First-principles data

Formula  System  Method  Remark  Thermochemical threshold energy at 0 K [eV]
gas-phase ion-pair formation e⁻ + Fe(CO)3(NCMe) → Fe(CO)3⁻ + MeCN⁺ + e⁻  NCMe: acetonitrile  B2GP-PLYP-D3(BJ)//ωB97X-D3(BJ)  not checked against measurements; spin-contaminated; a ground state's spin is unsure  11.47
gas-phase dissociative electron attachment e⁻ + AsH(tBu) → AsH⁻ + tBu  -  PBE0-D3(BJ)//ωB97X-D3(BJ)  not checked against measurements  1.12
gas-phase ion-pair formation e⁻ + GaMe(OSiMe3) → GaMe⁺ + OSiMe3⁻ + e⁻  -  ωB97M-V//ωB97X-D3(BJ)  not checked against measurements  7.93
gas-phase dissociative ionization e⁻ + Si(OH)2(OMe) → Si(OH)2⁺ + OCH3 + 2 e⁻  -  CCSD(T)//ωB97X-D3(BJ)  not checked against measurements  12.00
gas-phase ion-pair formation e⁻ + Mo(cod)(CO)2 → Mo(cod)(CO)⁻ + CO⁺ + e⁻  cod: 1,5-cyclooctadiene  B2GP-PLYP-D3(BJ)//ωB97X-D3(BJ)  not checked against measurements; spin-contaminated  15.35
reaction MoOF3(g) + e⁻ → MoOF2⁺(g) + F(g) + 2e⁻  -  PBE0-D3(BJ)//ωB97X-D3(BJ)  not checked against measurements  14.13
the gas-phase ion-pair formation e⁻ + NbOF3 → NbF3⁺ + O⁻ + e⁻  -  PBE0-D3(BJ)//ωB97X-D3(BJ)  not checked against measurements  14.52
the gas-phase dissociative electron attachment e⁻ + Cu(C2H4) → Cu⁻ + C2H4  -  PBE0-D3(BJ)//ωB97X-D3(BJ)  not checked against measurements  -0.85